DFT results

compound  symmetry  system  method  remark  result
Cr3Si-type Nb<sub>3</sub>Sb  -  neutral Nb vacancy defect (Vac<sub>Nb</sub>), 32-atom host supercell  r2SCAN meta-GGA  -  density of states N(E) averaged over approximately E<sub>F</sub> ± 0.4 eV 0.630 states/eV per atom
Mg<sub>2</sub>Co<sub>3</sub>Ni<sub>3</sub>C<sub>2</sub>  P-4m2  -  r2SCAN meta-GGA  -  density of states N(E) averaged over approximately E<sub>F</sub> ± 0.4 eV 0.672 states/eV per atom
Ti<sub>3</sub>C<sub>2</sub>Si  P6<sub>3</sub>/mmc  -  DFT-LDA  -  density of states N(E) averaged over approximately E<sub>F</sub> ± 0.4 eV 0.297 states/eV per atom
IrPt<sub>2</sub>Ni<sub>5</sub>Si<sub>8</sub>  Pm  -  r2SCAN meta-GGA  -  density of states N(E) averaged over approximately E<sub>F</sub> ± 0.4 eV 0.248 states/eV per atom
AlRu  R-3m  -  DFT (PBEsol)  -  density of states N(E) averaged over approximately E<sub>F</sub> ± 0.4 eV 0.759 states/eV per atom
ordered Hf<sub>0.5</sub>Zr<sub>0.5</sub>H<sub>2</sub>  Imma  Nb incorporated on the Zr sublattice (Nb<sub>Zr</sub>) (site 2 of 2), sublattice concentration 1/4  DFT (PBE)  -  density of states N(E) averaged over approximately E<sub>F</sub> ± 0.4 eV 0.294 states/eV per atom
ordered CdS<sub>0.5</sub>Se<sub>0.5</sub>  R-3m  -  LDA (VWN)  -  density of states N(E) averaged over approximately E<sub>F</sub> ± 0.4 eV 0.167 states/eV per atom
Al2AsP  P4/mmm  -  PBE+D3(BJ)  doubtful  density of states N(E) averaged over approximately E<sub>F</sub> ± 0.4 eV 0.333 states/eV per atom
YSc<sub>4</sub>N<sub>5</sub>  I4/mmm  Hf incorporated on the Y sublattice (Hf<sub>Y</sub>), sublattice concentration 1/5  r²SCAN+D3(BJ)  -  density of states N(E) averaged over approximately E<sub>F</sub> ± 0.4 eV 0.071 states/eV per atom
TaWS<sub>3</sub>Se  P3m1  As incorporated on the Se sublattice (As<sub>Se</sub>), sublattice concentration 1/4  rev-vdW-DF2  doubtful  density of states N(E) averaged over approximately E<sub>F</sub> ± 0.4 eV 0.494 states/eV per atom
ordered Ga<sub>0.5</sub>Al<sub>0.5</sub>  R-3m  Sn incorporated on the Ga sublattice (Sn<sub>Ga</sub>), Sn doping level: 6.25%  RPBE  doubtful: the k-mesh, or the interpolation on it, may be too coarse  density of states N(E) averaged over approximately E<sub>F</sub> ± 0.4 eV 0.405 states/eV per atom
ZrTi5N6  P-3m1  neutral Ti vacancy (site 1 of 3), 48-atom cell  r2SCAN meta-GGA  -  density of states N(E) averaged over approximately E<sub>F</sub> ± 0.4 eV 0.355 states/eV per atom
hafnium digermanide  Cmcm  neutral H interstitial (H<sub>i</sub>), 30-atom host supercell  DFT (PBEsol)  -  density of states N(E) averaged over approximately E<sub>F</sub> ± 0.4 eV 0.311 states/eV per atom
HfN  F-43m  -  DFT (PBEsol)  -  density of states N(E) averaged over approximately E<sub>F</sub> ± 0.4 eV 0.334 states/eV per atom
C15b Laves phase MgCu<sub>4</sub>Sn  -  neutral Mg vacancy defect (Vac<sub>Mg</sub>), 24-atom host supercell  WC  -  density of states N(E) averaged over approximately E<sub>F</sub> ± 0.4 eV 0.327 states/eV per atom
CrGe<sub>2</sub>Se<sub>3</sub>  Immm  -  SCAN  -  density of states N(E) averaged over approximately E<sub>F</sub> ± 0.4 eV 0.258 states/eV per atom; degree of spin polarisation around E<sub>F</sub> 97.67 %; largest atomic spin magnetic moment 3.842 Bohr magnetons
PdAu  R-3m  neutral Pd vacancy defect (Vac<sub>Pd</sub>), 32-atom host supercell  DFT (PBE)  doubtful  density of states N(E) averaged over approximately E<sub>F</sub> ± 0.4 eV 0.625 states/eV per atom
WVS4  P-6m2  -  PBE+D3(BJ)  -  density of states N(E) averaged over approximately E<sub>F</sub> ± 0.4 eV 0.296 states/eV per atom; degree of spin polarisation around E<sub>F</sub> -19.20 %; largest atomic spin magnetic moment 0.605 Bohr magnetons
NbMoS2Se2  P3m1  Cl substituting for Se (next to 3 Mo), 1 in 8  PBE+D3(BJ)  doubtful: the average over energy may be far from the value at the Fermi level itself, and can even change the other way  density of states N(E) averaged over approximately E<sub>F</sub> ± 0.4 eV 0.467 states/eV per atom
TiMoS<sub>4</sub>  P-6m2  Sb incorporated on the Ti sublattice (Sb<sub>Ti</sub>), sublattice concentration 1/4  optB88-vdW  -  density of states N(E) averaged over approximately E<sub>F</sub> ± 0.4 eV 0.242 states/eV per atom
BaHfSbBi  R3m  -  r²SCAN+rVV10  -  density of states N(E) averaged over approximately E<sub>F</sub> ± 0.4 eV 0.225 states/eV per atom
LiNiP2O7  C2  neutral P vacancy, 33-atom cell  WC  -  density of states N(E) averaged over approximately E<sub>F</sub> ± 0.4 eV 0.290 states/eV per atom; degree of spin polarisation around E<sub>F</sub> -32.07 %; net spin magnetisation per cell 3.898 Bohr magnetons; largest atomic spin magnetic moment 1.574 Bohr magnetons
Li<sub>2</sub>IrIn  F-43m  -  LAK  -  density of states N(E) averaged over approximately E<sub>F</sub> ± 0.4 eV 0.291 states/eV per atom
Mo3CrN4  P-3m1  V substituting for Cr, 1 in 4  r2SCAN meta-GGA  doubtful  density of states N(E) averaged over approximately E<sub>F</sub> ± 0.4 eV 0.441 states/eV per atom